{"formula": "rhombohedral silver cobalt oxide(11-20) surface", "sg": "R-3m, no. 166", "case": "5.7 Å slab", "xc": "DFT (LDA)", "remark": "doubtful: it includes the strain energy of another functional's geometry", "surface energy σ [J/m²]": 1.78}
{"formula": "orthorhombic lithium indium diselenide(010) surface", "case": "4.2 Å slab", "xc": "PET-OMAD-S (machine-learned potential)", "surface energy σ [J/m²]": 0.37}
{"formula": "hexagonal Tl3Cl2I(11-20) surface", "sg": "P-6m2, no. 187", "case": "9.2 Å slab", "xc": "DFT (LDA)", "remark": "doubtful: it includes the strain energy of another functional's geometry", "surface energy σ [J/m²]": 0.17}
{"formula": "monoclinic Ta2WMo2(100) surface", "sg": "C2/m, no. 12", "case": "19.6 Å slab", "xc": "EAM (force field)", "surface energy σ [J/m²]": 2.38}
{"formula": "rhombohedral Ga3AlPAs3(11-20) surface", "sg": "R3m, no. 160", "case": "9.9 Å slab", "xc": "DFT (LDA)", "remark": "doubtful: it includes the strain energy of another functional's geometry", "surface energy σ [J/m²]": 0.87}
{"formula": "orthorhombic GaAl2As3(010) surface", "sg": "Imm2, no. 44", "case": "18.3 Å slab", "xc": "DFT-r2SCAN", "surface energy σ [J/m²]": 0.89}
{"formula": "tetragonal lithium orthoantimonate(100) surface", "sg": "I4/mmm, no. 139", "case": "8.3 Å slab", "xc": "DFT-PBEsol", "surface energy σ [J/m²]": 0.62}
{"formula": "Ti2CN", "sg": "R-3m", "case": "(11-20) surface, 6.1 Å film", "xc": "vdW-DF", "remark": "doubtful: it includes the strain energy of another functional's geometry", "surface energy σ [J/m²]": 3.16}
{"formula": "monoclinic Ni2Cu5(100) surface", "sg": "C2/m, no. 12", "case": "7.9 Å slab", "xc": "AM05", "remark": "doubtful: it includes the strain energy of another functional's geometry", "surface energy σ [J/m²]": 2.55}
{"formula": "orthorhombic In2Al3P5(100) surface", "sg": "Imm2, no. 44", "case": "8.0 Å slab", "xc": "DFT-PBE", "remark": "doubtful: it includes the strain energy of another functional's geometry", "surface energy σ [J/m²]": 0.75}
{"formula": "cubic europium telluride(001) surface", "sg": "Fm-3m, no. 225", "case": "9.6 Å slab", "xc": "PET-OMat-S (machine-learned potential)", "surface energy σ [J/m²]": 0.30}
{"formula": "tetragonal zirconia(100) surface", "sg": "P42/nmc, no. 137", "case": "5.4 Å slab", "experiment": "ZrO2 (tetragonal, P42/nmc): mean surface energy 0.9 J/m² (powder, nanostructure, surface enthalpy, nanocrystalline, area from XRD crystallite size, oxide melt solution calorimetry)", "xc": "SevenNet-l3i5 (machine-learned potential)", "surface energy σ [J/m²]": 1.53}